Relaxed structures from a DFT study of Ru on Mo's site beside an adatom of H in free-standing monolayer 2H-MoS2

They can include metastable forms and reference structures, such as a clean host or a free molecule. Learned potentials proposed many of the starting structures, and made any amorphous part.

A slab (HMo35RuS72, charge +1), relaxed in r2SCAN+rVV10:
109
Lattice="19.0338 0 0 -9.5169 16.4837 0 0 0 19" pbc="T T F"
S 12.674 1.834 7.635
S 15.85 1.838 7.612
S 0.019 1.887 7.609
S -1.585 4.602 7.628
S 14.265 4.589 7.635
S -3.177 7.336 7.65
S 7.893 15.523 7.609
S 1.575 15.566 7.649
S 4.738 15.555 7.628
S 3.177 1.78 7.743
S 6.328 1.832 7.698
S 9.502 1.835 7.662
S 1.603 4.573 7.673
S 4.759 4.561 7.694
S 7.924 4.578 7.678
S 11.091 4.585 7.655
S 0.006 7.33 7.655
S 3.182 7.32 7.675
S 6.349 7.323 7.683
S 9.513 7.332 7.678
S 12.678 7.336 7.662
S -4.768 10.085 7.677
S -1.591 10.079 7.663
S 1.59 10.071 7.663
S 4.768 10.067 7.675
S 7.947 10.081 7.695
S 11.095 10.086 7.698
S -3.19 12.83 7.693
S -0.008 12.821 7.663
S 3.171 12.812 7.655
S 6.358 12.808 7.673
S 9.564 12.841 7.743
S -1.601 15.569 7.677
S -6.369 12.85 7.75
S -7.951 15.579 7.849
S -4.796 15.573 7.75
Ru 18.895 0.08 9.045
Mo 9.519 0.002 9.217
Mo 12.688 0.003 9.194
Mo 1.583 2.749 9.241
Mo 7.931 2.749 9.236
Mo 11.101 2.749 9.206
Mo 14.271 2.749 9.18
Mo -1.586 2.76 9.163
Mo -0.003 5.496 9.206
Mo 3.175 5.493 9.237
Mo 6.346 5.492 9.242
Mo 9.516 5.495 9.227
Mo 12.687 5.495 9.206
Mo 15.858 5.493 9.194
Mo -1.586 8.24 9.21
Mo 1.588 8.24 9.22
Mo 4.761 8.24 9.235
Mo 7.933 8.241 9.242
Mo 11.101 8.24 9.236
Mo 14.274 8.238 9.217
Mo -3.17 10.986 9.233
Mo 0.002 10.988 9.218
Mo 3.174 10.988 9.22
Mo 6.347 10.986 9.237
Mo -1.583 13.735 9.233
Mo 1.588 13.737 9.21
Mo 4.755 13.738 9.206
Mo 7.927 13.737 9.241
Mo 6.334 16.476 9.163
Mo 6.355 0.004 9.257
Mo 4.756 2.743 9.272
Mo 9.519 10.993 9.272
Mo 12.69 10.977 9.257
Mo -4.748 13.73 9.286
Mo -7.918 13.74 9.372
Mo -6.341 16.47 9.372
S -0.014 1.783 10.693
S 12.698 1.833 10.749
S 15.863 1.83 10.72
S -1.593 4.567 10.747
S 14.277 4.57 10.75
S 4.765 15.579 10.747
S 7.965 15.603 10.693
S 6.362 1.839 10.813
S 9.531 1.832 10.776
S 3.158 1.861 10.85
S 1.571 4.591 10.782
S 4.759 4.591 10.807
S 7.939 4.58 10.792
S 11.111 4.574 10.769
S -3.17 7.313 10.762
S -0.005 7.322 10.768
S 3.167 7.33 10.788
S 6.344 7.326 10.796
S 9.52 7.318 10.792
S 12.695 7.313 10.776
S -4.743 10.049 10.791
S -1.578 10.063 10.776
S 1.587 10.073 10.775
S 4.752 10.075 10.788
S 7.92 10.066 10.807
S 11.105 10.053 10.814
S -6.298 12.752 10.848
S -3.142 12.803 10.809
S 0.013 12.818 10.776
S 3.173 12.826 10.768
S 6.326 12.827 10.782
S -4.675 15.561 10.848
S -1.558 15.566 10.791
S 1.598 15.572 10.762
S 9.483 12.817 10.85
S -7.544 15.344 11.276
H -8.701 16.014 11.391

A slab (HMo35RuS72, charge +1), relaxed in HSE06:
109
Lattice="18.902 0 0 -9.451 16.3696 0 0 0 19" pbc="T T F"
S 3.159 1.824 7.332
S -0.021 1.868 7.327
S 1.573 4.57 7.348
S -7.843 15.417 7.327
S -4.706 15.447 7.348
S 6.313 1.821 7.357
S 9.463 1.822 7.382
S 12.614 1.821 7.409
S 15.746 1.78 7.444
S -1.589 4.546 7.388
S 11.032 4.547 7.395
S 14.175 4.535 7.407
S 4.734 4.556 7.357
S 7.885 4.552 7.376
S -3.157 7.272 7.392
S -0.004 7.282 7.374
S 3.156 7.284 7.371
S 6.31 7.284 7.382
S 9.454 7.28 7.395
S 12.599 7.273 7.399
S -4.731 9.999 7.392
S -1.576 10.003 7.382
S 1.581 10.01 7.382
S 4.737 10.014 7.394
S 7.884 10.014 7.409
S 11.015 10.008 7.407
S -6.308 12.72 7.388
S -3.146 12.725 7.374
S 0.009 12.734 7.382
S 3.166 12.74 7.402
S 9.415 12.746 7.445
S -1.564 15.46 7.371
S 1.59 15.464 7.394
S 6.326 12.757 7.45
S 4.76 15.469 7.45
S 7.892 15.469 7.515
Ru 0.112 0.064 8.757
Mo 6.3 0.003 8.907
Mo 9.45 0.003 8.929
Mo -1.571 2.73 8.944
Mo 1.569 2.736 8.874
Mo 4.727 2.729 8.894
Mo 7.876 2.729 8.919
Mo 11.027 2.73 8.945
Mo -3.152 5.456 8.944
Mo 0.003 5.459 8.917
Mo 3.153 5.454 8.907
Mo 6.302 5.456 8.919
Mo 9.451 5.457 8.937
Mo 12.601 5.456 8.949
Mo -4.726 8.184 8.943
Mo -1.575 8.184 8.931
Mo 1.577 8.184 8.922
Mo 4.728 8.183 8.929
Mo 7.878 8.184 8.945
Mo 11.025 8.184 8.949
Mo -6.301 10.912 8.944
Mo -3.15 10.913 8.931
Mo 0.001 10.913 8.929
Mo 3.152 10.913 8.94
Mo -7.873 13.644 8.945
Mo -4.722 13.642 8.917
Mo -1.575 13.643 8.922
Mo 1.576 13.642 8.94
Mo -6.297 16.36 8.874
Mo 12.597 0.006 8.961
Mo 14.179 2.727 8.971
Mo 6.305 10.906 8.961
Mo 9.451 10.915 8.971
Mo 4.72 13.638 8.978
Mo 7.869 13.654 9.049
Mo 6.309 16.357 9.049
S 0.011 1.758 10.392
S 3.142 1.814 10.424
S 1.579 4.532 10.45
S -7.923 15.499 10.392
S 6.29 1.82 10.455
S 9.439 1.82 10.479
S 12.588 1.826 10.51
S 15.764 1.851 10.534
S 4.722 4.537 10.455
S 7.868 4.542 10.473
S 11.02 4.549 10.492
S -1.56 4.557 10.482
S 14.177 4.559 10.504
S -3.145 7.279 10.488
S 0.006 7.272 10.472
S 3.149 7.263 10.467
S 6.296 7.264 10.479
S 9.449 7.268 10.493
S 12.603 7.276 10.496
S -4.719 10.006 10.488
S -1.573 10.004 10.478
S 1.571 9.997 10.478
S 4.716 9.987 10.49
S 7.876 9.988 10.51
S 11.037 9.998 10.504
S -6.284 12.74 10.482
S -3.15 12.738 10.472
S -0.008 12.732 10.478
S 3.13 12.72 10.503
S 6.272 12.689 10.528
S 9.485 12.727 10.534
S -4.736 15.471 10.45
S -1.586 15.465 10.467
S 1.556 15.46 10.49
S 4.674 15.456 10.528
S 7.724 15.372 10.826
H 6.803 14.84 11.673

A slab (HMo35RuS72, charge -1), relaxed in r2SCAN+rVV10:
109
Lattice="19.0338 0 0 -9.5169 16.4837 0 0 0 19" pbc="T T F"
S -7.738 15.452 7.274
S -0.055 1.824 7.436
S 3.171 1.825 7.397
S 6.354 1.835 7.41
S 9.515 1.838 7.439
S -1.614 4.577 7.446
S 1.566 4.565 7.431
S 4.749 4.587 7.426
S 7.924 4.596 7.438
S 3.171 7.324 7.447
S -4.747 10.06 7.443
S -1.567 10.056 7.442
S -6.307 12.782 7.425
S -3.128 12.788 7.416
S 0.029 12.806 7.44
S -4.657 15.526 7.371
S -1.546 15.553 7.417
S 12.663 1.836 7.473
S 15.794 1.829 7.507
S 11.09 4.595 7.455
S 14.253 4.59 7.471
S -3.175 7.324 7.452
S 0 7.312 7.45
S 6.343 7.346 7.45
S 12.678 7.342 7.457
S 9.507 7.351 7.455
S 1.603 10.069 7.451
S 4.772 10.095 7.467
S 7.934 10.112 7.477
S 11.089 10.098 7.459
S 3.197 12.832 7.477
S 6.373 12.885 7.522
S 9.475 12.879 7.496
S 1.595 15.563 7.452
S 4.763 15.589 7.509
S 8.013 15.709 7.729
Ru 0.441 0 8.811
Mo -6.25 16.416 8.905
Mo 12.653 -0.001 9.036
Mo 1.545 2.721 8.962
Mo 4.754 2.738 8.958
Mo 7.92 2.752 8.982
Mo 11.076 2.76 9.011
Mo 14.222 2.771 9.043
Mo 17.341 2.775 9.024
Mo -3.178 5.506 9.016
Mo -0.01 5.476 9.001
Mo 3.159 5.479 8.99
Mo 6.332 5.501 8.991
Mo 9.502 5.511 9.003
Mo 12.668 5.517 9.015
Mo -4.756 8.246 9.008
Mo -1.583 8.235 9.004
Mo 1.588 8.234 9.003
Mo 4.756 8.245 9.008
Mo 7.925 8.261 9.015
Mo 11.094 8.264 9.012
Mo -6.326 10.981 9
Mo -3.152 10.976 8.992
Mo 0.012 10.978 9.001
Mo 3.175 10.989 9.019
Mo 6.347 11.009 9.038
Mo 9.525 11.025 9.031
Mo -4.704 13.717 8.96
Mo -1.563 13.723 8.982
Mo 1.587 13.734 9.013
Mo -7.867 13.754 8.967
Mo -3.136 16.472 8.958
Mo 0 16.481 8.992
Mo 15.75 0.061 9.137
Mo 4.748 13.755 9.062
Mo 7.922 13.792 9.117
S -0.074 1.703 10.458
S 3.167 1.787 10.483
S 6.331 1.822 10.519
S 9.487 1.834 10.55
S 1.571 4.524 10.541
S 4.745 4.555 10.532
S 7.912 4.58 10.546
S -6.297 12.826 10.528
S -3.146 12.811 10.538
S -4.704 15.548 10.509
S -7.824 15.574 10.489
S -1.58 15.559 10.536
S 12.632 1.846 10.586
S 15.793 1.909 10.629
S -1.594 4.588 10.58
S 11.078 4.596 10.564
S 14.248 4.618 10.578
S -3.171 7.334 10.568
S 0.003 7.309 10.555
S 3.167 7.305 10.554
S 6.336 7.324 10.559
S 9.508 7.339 10.565
S 12.68 7.348 10.567
S -4.74 10.077 10.559
S -1.574 10.065 10.556
S 1.587 10.06 10.564
S 4.754 10.068 10.575
S 7.941 10.089 10.581
S 11.115 10.094 10.57
S 0 12.81 10.556
S 3.154 12.811 10.587
S 6.331 12.815 10.615
S 9.569 12.871 10.583
S 1.549 15.563 10.573
S 4.657 15.575 10.641
S 7.797 15.583 10.849
H 6.911 15.036 11.726

A slab (HMo35RuS72, charge -1, net moment 2 μB), relaxed in r2SCAN+rVV10:
109
Lattice="19.0338 0 0 -9.5169 16.4837 0 0 0 19" pbc="T T F"
S -0.014 1.948 7.313
S -7.838 15.496 7.314
S 3.184 1.837 7.355
S 6.36 1.828 7.384
S 9.528 1.829 7.411
S 12.694 1.821 7.441
S -1.604 4.598 7.404
S 1.589 4.632 7.364
S 4.764 4.592 7.383
S 7.938 4.582 7.404
S 11.108 4.575 7.422
S 14.273 4.566 7.432
S -3.178 7.329 7.414
S -0.005 7.345 7.399
S 3.176 7.347 7.398
S 6.349 7.336 7.412
S 9.517 7.33 7.422
S 12.686 7.323 7.424
S -4.758 10.065 7.414
S -1.584 10.074 7.408
S 1.59 10.083 7.412
S 4.76 10.085 7.426
S 7.925 10.081 7.441
S 11.092 10.075 7.432
S -6.337 12.794 7.404
S -3.158 12.806 7.399
S 0.011 12.818 7.412
S 3.183 12.826 7.442
S -4.711 15.543 7.364
S -1.566 15.559 7.398
S 1.597 15.562 7.426
S 15.85 1.792 7.467
S 6.352 12.838 7.476
S 9.477 12.828 7.466
S 4.777 15.564 7.476
S 8.017 15.617 7.658
Ru 0.306 0.177 8.743
Mo 4.76 2.747 8.922
Mo 1.584 2.796 8.892
Mo 0.002 5.512 8.945
Mo 3.173 5.508 8.939
Mo -4.742 13.728 8.945
Mo -6.304 16.456 8.892
Mo -3.16 16.476 8.939
Mo 7.931 2.745 8.953
Mo 11.1 2.745 8.98
Mo 14.269 2.746 9.002
Mo 17.429 2.776 8.96
Mo -3.172 5.505 8.973
Mo 6.343 5.494 8.953
Mo 9.516 5.493 8.97
Mo 12.688 5.494 8.98
Mo -4.757 8.242 8.975
Mo -1.587 8.247 8.964
Mo 1.585 8.248 8.959
Mo 4.755 8.242 8.967
Mo 7.928 8.239 8.98
Mo 11.103 8.239 8.98
Mo -6.335 10.983 8.973
Mo -3.168 10.984 8.964
Mo -0.001 10.988 8.967
Mo 3.166 10.985 8.983
Mo 6.33 10.979 9.003
Mo 9.513 10.982 9.002
Mo -1.581 13.731 8.959
Mo 1.58 13.731 8.983
Mo 4.746 13.728 9.026
Mo 11.118 13.703 8.96
Mo -0.001 16.479 8.967
Mo 3.157 16.474 9.003
Mo 7.901 13.687 9.089
Mo 6.288 16.48 9.089
S 0.009 1.814 10.429
S 3.161 1.824 10.445
S -7.942 15.583 10.429
S 6.331 1.828 10.491
S 9.503 1.829 10.521
S 12.673 1.834 10.55
S -1.572 4.595 10.515
S 1.588 4.579 10.488
S 4.75 4.567 10.491
S 7.921 4.572 10.513
S 11.097 4.579 10.531
S 14.276 4.591 10.539
S -3.167 7.332 10.528
S 0.002 7.329 10.512
S 3.166 7.319 10.511
S 6.336 7.313 10.521
S 9.515 7.319 10.531
S 12.691 7.326 10.533
S -4.75 10.074 10.528
S -1.586 10.073 10.522
S 1.576 10.065 10.527
S 4.74 10.052 10.541
S 7.926 10.056 10.55
S 11.115 10.066 10.539
S -6.323 12.823 10.515
S -3.169 12.82 10.512
S -0.012 12.815 10.527
S -4.757 15.568 10.488
S -1.595 15.565 10.511
S 1.559 15.561 10.54
S 15.871 1.871 10.566
S 3.144 12.803 10.553
S 6.301 12.766 10.596
S 9.556 12.807 10.567
S 4.69 15.556 10.596
S 7.839 15.514 10.798
H 6.946 14.999 11.687

A slab (HMo35RuS72, charge -1), relaxed in r2SCAN+rVV10:
109
Lattice="19.0338 0 0 -9.5169 16.4837 0 0 0 19" pbc="T T F"
S -7.736 15.457 7.65
S -4.65 15.523 7.733
S -0.053 1.83 7.813
S 3.179 1.825 7.763
S 6.359 1.835 7.772
S 9.52 1.837 7.803
S 12.668 1.832 7.846
S -1.617 4.569 7.822
S 1.569 4.566 7.798
S 4.753 4.589 7.79
S 7.929 4.597 7.802
S 11.094 4.594 7.823
S 14.255 4.585 7.845
S -3.177 7.32 7.823
S -0.002 7.308 7.817
S 3.172 7.325 7.811
S 6.347 7.349 7.816
S 12.677 7.341 7.827
S 9.509 7.353 7.824
S -4.75 10.059 7.812
S -1.57 10.052 7.808
S 1.601 10.066 7.817
S 4.772 10.096 7.835
S 11.086 10.101 7.832
S -6.314 12.784 7.799
S -3.13 12.784 7.781
S 0.028 12.802 7.805
S -1.543 15.55 7.779
S 1.595 15.558 7.818
S 15.797 1.813 7.895
S 7.935 10.116 7.852
S 3.196 12.829 7.85
S 6.37 12.888 7.906
S 9.465 12.888 7.879
S 4.762 15.582 7.891
S 8.02 15.715 8.158
Ru 0.473 0.017 9.187
Mo 1.556 2.726 9.33
Mo 4.761 2.74 9.321
Mo 7.924 2.752 9.345
Mo -4.702 13.716 9.328
Mo -1.564 13.72 9.346
Mo -7.87 13.757 9.346
Mo -6.234 16.415 9.273
Mo -3.13 16.471 9.321
Mo 11.077 2.759 9.379
Mo 14.224 2.768 9.42
Mo 17.342 2.775 9.406
Mo -3.178 5.505 9.39
Mo -0.009 5.474 9.37
Mo 3.163 5.48 9.354
Mo 6.336 5.501 9.356
Mo 9.504 5.511 9.37
Mo 12.67 5.515 9.385
Mo -4.757 8.245 9.378
Mo -1.584 8.232 9.372
Mo 1.587 8.231 9.369
Mo 4.756 8.244 9.374
Mo 7.927 8.261 9.385
Mo 11.094 8.264 9.383
Mo -6.327 10.98 9.371
Mo -3.154 10.974 9.359
Mo 0.01 10.975 9.366
Mo 3.171 10.984 9.388
Mo 6.343 11.006 9.413
Mo 9.525 11.028 9.409
Mo 1.582 13.729 9.381
Mo 4.741 13.75 9.444
Mo 0 16.479 9.356
Mo 3.129 16.476 9.408
Mo 15.729 0.049 9.538
Mo 7.913 13.782 9.512
S -0.057 1.736 10.848
S 3.181 1.789 10.849
S 6.337 1.822 10.882
S 9.487 1.832 10.914
S 1.579 4.529 10.908
S 4.75 4.556 10.896
S 7.914 4.579 10.91
S 11.078 4.595 10.932
S -3.171 7.335 10.938
S 0.004 7.308 10.923
S 3.168 7.304 10.919
S 6.337 7.323 10.926
S 9.508 7.338 10.934
S 12.68 7.347 10.937
S -4.74 10.076 10.928
S -1.576 10.063 10.923
S 1.582 10.055 10.931
S 4.749 10.061 10.945
S 11.116 10.094 10.944
S -6.294 12.825 10.899
S -3.145 12.809 10.904
S -0.005 12.805 10.922
S -4.691 15.548 10.876
S -7.797 15.574 10.866
S -1.578 15.556 10.899
S 1.539 15.558 10.941
S 12.628 1.843 10.957
S 15.792 1.907 11.012
S -1.593 4.592 10.954
S 14.247 4.618 10.952
S 7.94 10.086 10.955
S 3.142 12.803 10.959
S 6.312 12.794 11.004
S 9.565 12.875 10.969
S 4.622 15.564 11.031
H 8.72 16.157 11.138
S 7.569 15.466 11.35

A slab (HMo35RuS72, charge -1, net moment 2 μB), relaxed in HSE06:
109
Lattice="18.902 0 0 -9.451 16.3696 0 0 0 19" pbc="T T F"
S -0.012 1.944 7.318
S -7.775 15.386 7.319
S 3.165 1.827 7.364
S 6.319 1.817 7.392
S 9.464 1.817 7.421
S 11.031 4.545 7.432
S 14.174 4.536 7.441
S -1.593 4.568 7.414
S 1.58 4.606 7.371
S 4.733 4.563 7.392
S 7.885 4.552 7.413
S -3.156 7.28 7.424
S -0.005 7.296 7.408
S 3.154 7.299 7.407
S 6.306 7.287 7.421
S 9.452 7.28 7.432
S 12.599 7.274 7.433
S -4.725 9.996 7.424
S -1.573 10.005 7.418
S 1.578 10.014 7.421
S 4.726 10.015 7.435
S 11.016 10.006 7.441
S -6.292 12.705 7.414
S -3.135 12.717 7.408
S 0.011 12.729 7.421
S -4.672 15.434 7.371
S -1.553 15.451 7.407
S 1.586 15.454 7.435
S 12.607 1.808 7.451
S 15.74 1.781 7.477
S 7.87 10.012 7.451
S 3.161 12.738 7.452
S 6.306 12.748 7.484
S 9.413 12.739 7.477
S 4.742 15.456 7.484
S 7.962 15.509 7.663
Ru 0.31 0.18 8.737
Mo 4.731 2.731 8.921
Mo 1.576 2.783 8.891
Mo 0.003 5.476 8.946
Mo 3.152 5.472 8.939
Mo -4.707 13.634 8.946
Mo -6.253 16.343 8.891
Mo -3.136 16.363 8.939
Mo 7.877 2.727 8.954
Mo 11.024 2.727 8.982
Mo 14.17 2.728 9.003
Mo -1.592 2.758 8.96
Mo -3.151 5.468 8.975
Mo 6.301 5.458 8.954
Mo 9.451 5.456 8.972
Mo 12.601 5.457 8.982
Mo -4.724 8.185 8.977
Mo -1.576 8.191 8.966
Mo 1.574 8.192 8.96
Mo 4.722 8.186 8.969
Mo 7.874 8.182 8.982
Mo 11.027 8.183 8.982
Mo -6.291 10.907 8.975
Mo -3.146 10.909 8.966
Mo -0.001 10.912 8.969
Mo 3.143 10.909 8.985
Mo 6.285 10.902 9.005
Mo 9.448 10.906 9.003
Mo -7.859 13.611 8.96
Mo -1.569 13.636 8.96
Mo 1.568 13.637 8.985
Mo 4.712 13.633 9.028
Mo 0 16.366 8.969
Mo 3.133 16.361 9.005
Mo 7.842 13.589 9.091
Mo 6.239 16.365 9.091
S 0.015 1.806 10.419
S 3.141 1.813 10.434
S -7.881 15.48 10.418
S 6.288 1.817 10.483
S 9.437 1.818 10.514
S 12.585 1.823 10.543
S 4.718 4.537 10.483
S 7.867 4.542 10.506
S 11.021 4.548 10.525
S -1.56 4.565 10.507
S 1.58 4.551 10.48
S 14.178 4.56 10.533
S -3.145 7.282 10.522
S 0.003 7.279 10.506
S 3.145 7.27 10.505
S 6.293 7.263 10.515
S 9.45 7.269 10.525
S 12.604 7.276 10.527
S -4.716 10.004 10.522
S -1.575 10.004 10.516
S 1.565 9.996 10.521
S 4.706 9.982 10.535
S 7.871 9.987 10.543
S 11.039 9.997 10.533
S -6.278 12.736 10.507
S -3.146 12.732 10.506
S -0.012 12.726 10.521
S 3.121 12.715 10.547
S -4.72 15.462 10.481
S -1.582 15.458 10.505
S 1.547 15.453 10.535
S 15.764 1.863 10.558
S 6.254 12.676 10.592
S 9.496 12.719 10.558
S 4.653 15.447 10.593
S 7.782 15.406 10.783
H 6.901 14.899 11.682

A slab (HMo35RuS72, charge -1), relaxed in HSE06:
109
Lattice="18.902 0 0 -9.451 16.3696 0 0 0 19" pbc="T T F"
S -7.67 15.342 7.658
S -4.612 15.413 7.743
S -0.059 1.808 7.83
S 3.153 1.814 7.774
S 6.315 1.824 7.783
S 9.453 1.827 7.815
S -1.608 4.538 7.834
S 1.556 4.531 7.809
S 4.719 4.559 7.8
S 7.873 4.568 7.813
S 11.015 4.565 7.835
S -3.155 7.271 7.834
S -0.001 7.257 7.83
S 3.15 7.275 7.823
S 6.302 7.3 7.827
S 9.443 7.304 7.835
S 12.589 7.293 7.839
S -4.714 9.989 7.823
S -1.556 9.983 7.82
S 1.592 9.997 7.83
S 4.74 10.028 7.848
S 11.011 10.033 7.843
S -6.265 12.692 7.809
S -3.104 12.695 7.793
S 0.031 12.714 7.818
S -1.529 15.442 7.791
S 1.584 15.452 7.832
S 12.577 1.823 7.86
S 15.679 1.805 7.909
S 14.154 4.558 7.857
S 7.88 10.049 7.862
S 3.178 12.743 7.864
S 6.33 12.804 7.919
S 9.398 12.799 7.889
S 4.728 15.48 7.905
S 7.952 15.613 8.161
Ru -8.986 16.365 9.185
Mo 1.544 2.704 9.334
Mo 4.728 2.722 9.323
Mo 7.868 2.735 9.348
Mo -4.665 13.62 9.33
Mo -7.811 13.656 9.347
Mo -6.184 16.303 9.274
Mo -3.106 16.358 9.323
Mo 10.997 2.743 9.383
Mo 14.121 2.755 9.425
Mo 17.217 2.753 9.408
Mo -0.009 5.435 9.374
Mo 3.139 5.442 9.357
Mo -3.158 5.47 9.393
Mo 6.291 5.465 9.358
Mo 9.437 5.476 9.374
Mo 12.579 5.481 9.389
Mo -4.723 8.189 9.381
Mo -1.572 8.175 9.376
Mo 1.577 8.174 9.373
Mo 4.724 8.188 9.378
Mo 7.872 8.206 9.387
Mo 11.017 8.21 9.386
Mo -6.28 10.904 9.374
Mo -3.129 10.898 9.362
Mo 0.012 10.9 9.371
Mo 3.151 10.91 9.393
Mo 6.3 10.933 9.416
Mo 9.46 10.953 9.411
Mo -1.551 13.625 9.35
Mo 1.573 13.636 9.386
Mo 4.711 13.657 9.449
Mo 0 16.367 9.361
Mo 3.105 16.366 9.414
Mo 15.615 0.059 9.545
Mo 7.862 13.691 9.515
S -0.061 1.715 10.84
S 3.158 1.775 10.842
S 6.292 1.81 10.876
S 9.419 1.822 10.91
S 1.567 4.496 10.903
S 4.716 4.525 10.891
S 7.857 4.549 10.905
S -1.584 4.561 10.948
S 10.998 4.566 10.928
S 14.146 4.592 10.948
S -3.149 7.286 10.934
S 0.004 7.256 10.918
S 3.146 7.253 10.914
S 6.293 7.273 10.92
S 9.441 7.29 10.929
S 12.591 7.299 10.932
S -4.705 10.006 10.923
S -1.563 9.993 10.919
S 1.573 9.986 10.927
S 4.718 9.993 10.941
S 7.885 10.019 10.949
S 11.04 10.025 10.938
S -6.246 12.735 10.894
S -3.12 12.72 10.9
S -0.003 12.717 10.919
S -4.654 15.44 10.87
S -1.566 15.45 10.895
S -7.736 15.466 10.851
S 1.527 15.453 10.938
S 12.536 1.835 10.954
S 15.677 1.905 11.009
S 3.123 12.716 10.956
S 6.274 12.708 10.999
S 9.504 12.785 10.962
S 4.586 15.46 11.03
H 8.658 16.051 11.198
S 7.506 15.357 11.342

A slab (HMo35RuS72, charge -1), relaxed in HSE06:
109
Lattice="18.902 0 0 -9.451 16.3696 0 0 0 19" pbc="T T F"
S -0.018 1.95 7.316
S -7.776 15.38 7.319
S 3.159 1.823 7.366
S 6.314 1.816 7.387
S 9.463 1.816 7.414
S 12.607 1.809 7.444
S 11.031 4.545 7.427
S 14.173 4.535 7.437
S -1.593 4.566 7.414
S 1.577 4.607 7.369
S 4.731 4.56 7.387
S 7.883 4.551 7.408
S -3.157 7.278 7.421
S -0.006 7.296 7.404
S 3.153 7.298 7.401
S 6.305 7.286 7.414
S 9.452 7.28 7.427
S 12.599 7.273 7.429
S -4.727 9.996 7.422
S -1.574 10.004 7.413
S 1.578 10.014 7.415
S 4.727 10.016 7.428
S 7.87 10.012 7.444
S 11.014 10.006 7.437
S -6.294 12.707 7.415
S -3.136 12.716 7.404
S 0.01 12.729 7.415
S 3.161 12.738 7.444
S -4.675 15.431 7.369
S -1.555 15.451 7.401
S 1.586 15.455 7.428
S 15.745 1.783 7.475
S 6.308 12.749 7.478
S 9.417 12.741 7.475
S 4.745 15.457 7.477
S 7.991 15.526 7.678
Ru 0.348 0.204 8.753
Mo 4.728 2.73 8.918
Mo 7.876 2.726 8.948
Mo 1.565 2.786 8.892
Mo 0.002 5.479 8.944
Mo 3.152 5.472 8.935
Mo 6.299 5.457 8.948
Mo -4.706 13.632 8.945
Mo -6.258 16.331 8.893
Mo -3.136 16.363 8.935
Mo 11.023 2.726 8.976
Mo 14.168 2.727 8.999
Mo -1.587 2.758 8.964
Mo -3.153 5.466 8.973
Mo 9.45 5.455 8.966
Mo 12.6 5.457 8.977
Mo -4.725 8.185 8.973
Mo -1.577 8.191 8.962
Mo 1.573 8.193 8.955
Mo 4.722 8.187 8.962
Mo 7.873 8.182 8.976
Mo 11.026 8.182 8.978
Mo -6.293 10.906 8.973
Mo -3.146 10.909 8.963
Mo -0.001 10.912 8.963
Mo 3.143 10.91 8.977
Mo 6.287 10.903 8.998
Mo 9.446 10.904 8.999
Mo -7.858 13.613 8.965
Mo -1.57 13.635 8.955
Mo 1.569 13.636 8.977
Mo 4.711 13.633 9.021
Mo 0 16.365 8.962
Mo 3.135 16.362 8.998
Mo 7.843 13.596 9.084
Mo 6.246 16.361 9.084
S 0.016 1.825 10.434
S 3.138 1.811 10.431
S -7.867 15.471 10.433
S 6.287 1.817 10.479
S 9.436 1.816 10.508
S 12.584 1.822 10.538
S 4.717 4.536 10.478
S 7.866 4.541 10.5
S 11.019 4.547 10.519
S -1.561 4.569 10.507
S 1.58 4.557 10.479
S 14.175 4.558 10.53
S -3.146 7.282 10.519
S 0.003 7.282 10.503
S 3.146 7.272 10.499
S 6.292 7.263 10.508
S 9.448 7.268 10.52
S 12.602 7.275 10.523
S -4.717 10.003 10.519
S -1.574 10.004 10.512
S 1.566 9.997 10.514
S 4.706 9.983 10.527
S 7.87 9.985 10.538
S 11.035 9.996 10.53
S -6.276 12.732 10.508
S -3.144 12.731 10.504
S -0.01 12.727 10.515
S 3.122 12.715 10.54
S -4.716 15.46 10.479
S -1.581 15.458 10.499
S 1.548 15.453 10.527
S 15.763 1.861 10.553
S 6.255 12.677 10.584
S 9.492 12.718 10.555
S 4.655 15.447 10.585
S 7.784 15.407 10.781
H 6.905 14.903 11.684
